Computed values

| Compound | Symmetry | Functional | Nearest neighbours (Ge–Ge) [Å] | Nearest neighbours (Cd–Ge) [Å] | Nearest neighbours (Sr–Ge) [Å] |
|---|---|---|---|---|---|
| Sr3Cd8Ge4 | I4/mmm | r2SCAN meta-GGA | 2.51 | 2.65 | 3.41 |